According to DFT (PBE), a neutral Ge vacancy in GeSi2N4 (P21/m) (28-atom cell) has an avg. 1NN radial relaxation around the defect (+ outward, − inward) of 0.090 angstrom and a maximum host-atom displacement of 0.147 angstrom. According to DFT (PBE), a neutral N vacancy in rock-salt TiN (Fm-3m) (32-atom cell) has an avg. 1NN radial relaxation around the defect (+ outward, − inward) of 0.091 angstrom and a maximum host-atom displacement of 0.091 angstrom. At the DFT (PBEsol) level, a neutral Ni-site vacancy (V_Ni) (next to 2 Fe, 2 Mn, 4 Ni and 4 Pd) in Fe₂MnNi₆Pd₃ (#6) (24-atom cell) shows an avg. 1NN radial relaxation around the defect (+ outward, − inward) of -0.015 angstrom and a maximum host-atom displacement of 0.104 angstrom. According to PBE+D3(BJ), a neutral S-site vacancy (V_S) (site 2 of 3) in Mo₂S₃Se (#31) (24-atom cell) has an avg. 1NN radial relaxation around the defect (+ outward, − inward) of -0.024 angstrom and a maximum host-atom displacement of 0.050 angstrom. At the DFT (r2SCAN) level, a neutral C-site vacancy (V_C) in CHf₄N₂ (#139) (35-atom cell) shows an avg. 1NN radial relaxation around the defect (+ outward, − inward) of 0.022 angstrom and a maximum host-atom displacement of 0.055 angstrom. At the r²SCAN+D3(BJ) level, a neutral S vacancy (site 2 of 3) in ZrSnS3Se (P3m1) (24-atom cell) shows an avg. 1NN radial relaxation around the defect (+ outward, − inward) of 0.025 angstrom and a maximum host-atom displacement of 0.673 angstrom. At the DFT (PBEsol) level, a neutral Sr vacancy (next to 12 Sr) in BaSr4 (R-3m) (35-atom cell) shows an avg. 1NN radial relaxation around the defect (+ outward, − inward) of -0.018 angstrom and a maximum host-atom displacement of 0.043 angstrom. At the DFT (r2SCAN) level, a neutral Lu-site vacancy (V_Lu) in B2 LuMg (#221) (32-atom cell) shows an avg. 1NN radial relaxation around the defect (+ outward, − inward) of -0.141 angstrom and a maximum host-atom displacement of 0.141 angstrom. At the DFT (r2SCAN) level, a neutral In-site vacancy (V_In) (site 1 of 3) in Al₂As₂In₃P₃ (#8) (30-atom cell) shows an avg. 1NN radial relaxation around the defect (+ outward, − inward) of -0.274 angstrom and a maximum host-atom displacement of 0.393 angstrom. At the DFT (PBEsol) level, a neutral In-site vacancy (V_In) in AlInN₂ (#156) (36-atom cell) shows an avg. 1NN radial relaxation around the defect (+ outward, − inward) of 0.041 angstrom and a maximum host-atom displacement of 0.226 angstrom. According to DFT (PBEsol), a neutral Sr-site vacancy (V_Sr) in CNa₂SSr₂ (#174) (36-atom cell) has an avg. 1NN radial relaxation around the defect (+ outward, − inward) of -0.020 angstrom and a maximum host-atom displacement of 0.802 angstrom. According to DFT (PBEsol), a neutral Fe-on-As antisite in FeAsCl (Pmn21) (24-atom cell) has an avg. 1NN radial relaxation around the defect (+ outward, − inward) of -0.046 angstrom and a maximum host-atom displacement of 0.090 angstrom. At the DFT (PBE) level, a neutral In vacancy in CuPt-ordered InGaP2 (R3m) (under +1.5% of biaxial strain in the (0001) plane ({111} on the underlying cubic axes), 28-atom cell) shows an avg. 1NN radial relaxation around the defect (+ outward, − inward) of -0.211 angstrom and a maximum host-atom displacement of 0.320 angstrom. At the DFT (PBE) level, a neutral Hf-on-Ti antisite defect (Hf_Ti) in CHfNTi (#160) (28-atom cell) shows an avg. 1NN radial relaxation around the defect (+ outward, − inward) of 0.038 angstrom and a maximum host-atom displacement of 0.042 angstrom. At the DFT (PBEsol) level, a neutral Sc-site vacancy (V_Sc) in Al₂GaO₆Sc (#146) (40-atom cell) shows an avg. 1NN radial relaxation around the defect (+ outward, − inward) of 0.153 angstrom and a maximum host-atom displacement of 0.200 angstrom. At the DFT (r2SCAN) level, a neutral In-on-Al antisite defect (In_Al) in AlGa₂InP₄ (#38) (32-atom cell) shows an avg. 1NN radial relaxation around the defect (+ outward, − inward) of 0.135 angstrom and a maximum host-atom displacement of 0.143 angstrom.